Computed values

* Sr₂Al₂O₅ (P4/mmm, No. 123): GGA-PBEsol median energy of the optical transitions 9.796 eV
* SrO (P6₃/mmc, No. 194): DD-r2SCANH calculated band gap 5.54 eV; vs observed: SrO (Fm-3m): band gap = 5.8 eV
* Lu₂S₂Te (P-3m1, No. 164): GGA-PBEsol density 7.383 g/cm³, mean distance to the nearest neighbour 2.729 Å, lattice constant a 4.332 Å, lattice constant c 7.496 Å, mean distance from the Lu site to its 4 nearest neighbours 2.642 Å
* C12H16ZnN2S8 (C2/m): r2SCAN+D3(BJ) formation energy -0.06 eV per atom